According to MS-PBEl, ZrNbSi2Sb2 (P4mm) has a formation energy of -0.53 eV/atom.